Crystal & System & Theory & Hirshfeld charge of the In atom (in the top atomic layer) [e] & Hirshfeld charge of the In atom (in the second atomic layer) [e] & Hirshfeld charge of the In atom (in the third atomic layer (between the dimer rows)) [e] & Hirshfeld charge of the In atom (in the third atomic layer (under a dimer row)) [e] & Hirshfeld charge of the In atom (in the fourth atomic layer (between the dimer rows)) [e] & Hirshfeld charge of the In atom (in the fourth atomic layer (under a dimer row)) [e] \\
\hline
H-covered Si(001)-2×1, strained by −1.5% in its plane & neutral In atom on Si's site, 2.29 nm² cell & r2SCAN+rVV10 & 0.18 & 0.10 & 0.10 & 0.10 & 0.10 & 0.08 \\